Simulation summary

Calculations on an O atom (bonded to 4 In at 2.19 to 2.39 Å) in amorphous oxide of In and Zn in the atomic ratio 2:1 (defect-free, quenched sample 3) with r2SCAN with semicore states (remark: such values missed their lab check; a learned potential made the glass) yield a ¹⁷O C_Q of -3.01 MHz. Calculations on an O atom (bonded to 2 In and 2 Ga at 1.87 to 2.34 Å) in amorphous oxide of In and Ga in the atomic ratio 1:2 (defect-free, quenched sample 5) with r2SCAN with semicore states (remark: such values missed their lab check; a learned potential made the glass) yield a ¹⁷O C_Q of -2.74 MHz. With LAK on r2SCAN geometries, we obtain for an O atom (bonded to 2 Ga; 2.71 Å from the defect) at an O vacancy (charge 0; the missing O was bonded to 3 Ga; nearest metals Ga at 1.4 Å, Ga at 1.6 Å, Ga at 2.0 Å, Ga at 2.8 Å and Zn at 3.1 Å) in amorphous Ga-Zn oxide (Ga:Zn = 5:1) (remark: such values missed their lab check; a learned potential made the glass; the sign means little, as η is near 1) a ¹⁷O C_Q of -3.96 MHz. Calculations on an O atom (bonded to 4 In at 2.08 to 2.35 Å) in amorphous oxide of In and Zn in the atomic ratio 1:2 (defect-free, quenched sample 5) with r2SCAN with semicore states (remark: such values missed their lab check; a learned potential made the glass) yield a ¹⁷O C_Q of -2.27 MHz.